According to scalar-relativistic r2SCAN, a two-atom system of uncharged Ar and Ba in free space (spin treatment: unrestricted, state: lowest found) (remark: spin-contaminated, so the true ground state's may differ) has a number of excess majority-spin electrons at a distance of 0.3 Å of 2, a number of excess majority-spin electrons at a distance of 0.4 Å of 0.00 and a number of excess majority-spin electrons at a distance of 1.3 Å of 0.00.

At the scalar-relativistic ωB97M-V level, an isolated pair of neutral Ti and Cr atoms (lowest electronic state found, head-on collision, by centre-of-mass energy) (remark: not checked against measurements) shows a minimum approach distance at an energy of 1000 eV of 0.500 angstrom and a minimum approach distance at an energy of 3000 eV of 0.3343 angstrom.

At the HSE06 on r2SCAN geometries level, an In atom (bonded to 5 O; 3.67 Å from the defect) at interstitial H (charge -1; as a hydroxyl; nearest metals In at 2.3 Å, In at 2.7 Å, Zn at 2.8 Å, In at 2.8 Å and Zn at 3.0 Å) in a-InZnO (In:Zn = 1:1) (remark: such values missed their lab check, which had only other elements; a learned potential made the glass; it may ionize in a larger cell; metals trap two of the electrons, and in HSE06 such forms are almost never as stable as charge +1; includes a lasting rearrangement of the glass) shows a ¹¹⁵In nuclear quadrupole coupling constant (C_Q) of -173 MHz.

At the transition-state theory on optB88-vdW//r2SCAN+rVV10 level, bis(ethylcyclopentadienyl)ruthenium adsorbed on bare amorphous Al₂O₃ substrate (in-plane cell area 1.11 nm²) (remark: not checked against measurements; includes a rearrangement of the surface; one patch of a glass that a learned potential made) shows an activation energy for molecular desorption from the Arrhenius equation at 250 °C of 1.75 eV, a decadic logarithm of the molecular desorption rate constant in s⁻¹ at 150 °C of -2.4, a decadic logarithm of the molecular desorption rate constant in s⁻¹ at 250 °C of 1.6, a decadic logarithm of the molecular desorption rate constant in s⁻¹ at 350 °C of 4.3 and a decadic logarithm of the molecular desorption rate constant in s⁻¹ at 450 °C of 6.2.

According to PBEsol ΔSCF on r2SCAN+rVV10 geometries, a C atom (bonded to 3 H and S) of intact adsorbed MeSO3H on Ru(0001)-(2×2) with 0.25 ML of O in hcp sites (θ = 0.99 nm⁻²) (remark: not checked against measurements; at best metastable, as a reacted form is lower) has a core-level C 1s binding-energy shift (relative to C bonded to 3 H and S in gaseous MeSO3H, after adding the adsorbate-free surface's work function) of -1.52 eV.

At the PBEsol level, Ti-doped m-ZrO₂ (P21/c), 6.25 cat% Ti (polar-phase (001) in-plane lattice, ε_∥ = +1%, this phase in its lowest-energy epitaxial orientation, single quasirandom Zr₃₀Ti₂O₆₄ supercell) (remark: not checked against measurements) shows a relative energy with respect to the ferroelectric Pca2_1 film of -50.9 meV per formula unit.

At the r2SCAN+rVV10 level, the reaction NMe2* + H* → HNMe2 (ligand's removal by adsorbed hydrogen; following HNMe2 → NMe2* + H*) on bare Mo(110) (1.12 nm² cell) shows a R(H-N) in the transition-state geometry, new bond of 1.36 angstrom, a length of the shortest of 3 scissile H–Mo bonds in the TS geometry of 1.87 angstrom, a TS bond length r(H–Mo), longest of 3 bonds broken in the reaction of 4.45 angstrom, a TS bond length of the shorter of the two N–Mo bonds that are cleaved of 2.27 angstrom, a R(N-Mo) in the transition-state geometry, longer of the two bonds broken of 2.44 angstrom and a lower bound on ν‡ (imaginary mode, absolute value) of 1309 1/cm.

At the r2SCAN+rVV10//rev-vdW-DF2 level, the elementary step *Al(N(CH₃)₂)(CH₃) → *Al(N(CH₃)₂) + *CH₃ on Al₃Ti(110) (Al termination) (remark: the same calculation in rev-vdW-DF2 missed its lab check) shows an E_TS − E_IS, with the adsorbed reactant as initial state of 1.23 eV.